DFT (LDA) predicts that cubic AgPt3 [Pm-3m] has an incompressibility of 260 GPa.

DFT (r2SCAN) gives W [Im-3m] an incompressibility of 320 GPa. In experiments on it, the bulk modulus is 323.2 GPa (bcc).

EAM (force field) gives rhombohedral Co8WTaTi2 [R3m] an incompressibility of 184 GPa.

DFT-PBEsol predicts that orthorhombic In3PAs2 [Imm2] has an incompressibility of 59 GPa.

DFT-PBE gives trigonal ordered Ba0.5Sr0.5Si2 [P-3m1] an incompressibility of 53 GPa.

PET-OMat-S (machine-learned potential) gives tetragonal Cu3Co [I4/mmm] an incompressibility of 151 GPa.

MACE-MPA-0 (machine-learned potential) gives monoclinic NbHfGe2Si2 [C2] an incompressibility of 168 GPa.

PET-OMat-S (machine-learned potential) gives LiLaPbP2 [Pmmm] an incompressibility of 57 GPa.

PET-OMat-S+D3(BJ) (machine-learned potential) gives monoclinic ordered Ta0.5Nb0.5N [C2] an incompressibility of 348 GPa.

DFT-PBE predicts that WTiSi2 [P-6m2] has an incompressibility of 169 GPa.

DFT (r2SCAN) gives cubic Hf3Ge [Pm-3n] an incompressibility of 120 GPa.

PET-OMat-S (machine-learned potential) predicts that Heusler GaMnCo2 has an incompressibility of 196 GPa.

PET-OMAD-S (machine-learned potential) gives hexagonal NbY [P-6m2] an incompressibility of 84 GPa.

DFT (LDA) gives rhombohedral Bi2S3 [R-3m] an incompressibility of 48 GPa. Experiment gives Bi2S3 (Pnma) a bulk modulus of 36.6 GPa.

DFT-PBE predicts that wurtzite InN [P63mc] has an incompressibility of 122 GPa. In the lab, InN (P63mc) shows a bulk modulus of 126 GPa (wurtzite).

PET-OMat-S (machine-learned potential) predicts that tetragonal PbBi2La [P4/mmm] has an incompressibility of 50 GPa.

MACE-MPA-0 (machine-learned potential) gives NiAs-type BiPt an incompressibility of 101 GPa.

PET-OMat-S (machine-learned potential) gives W2Cu3Co3 [Amm2] an incompressibility of 216 GPa.

PET-OMAD-S (machine-learned potential) predicts that rhombohedral In7Sb5As2 [R3m] has an incompressibility of 43 GPa.

MACE-MPA-0 (machine-learned potential) gives tetragonal ordered AlTa0.5Nb0.5O4 [I-4] an incompressibility of 196 GPa.

PET-OMat-S (machine-learned potential) gives tetragonal PtCsGe3 [I4mm] an incompressibility of 30 GPa.

PET-OMAD-S (machine-learned potential) predicts that tetragonal ordered Sc0.8Al0.2N [I4/mmm] has an incompressibility of 199 GPa.

DFT-PBE predicts that cubic InLi [Pm-3m] (at the lattice parameters of LiPb) has an incompressibility of 16 GPa. In experiments on unstrained InLi (NaTl type, Fd-3m), the bulk modulus is 39 GPa.

SevenNet-0 (machine-learned potential) gives tetragonal InAgBa2O4 [P4/mmm] an incompressibility of 71 GPa.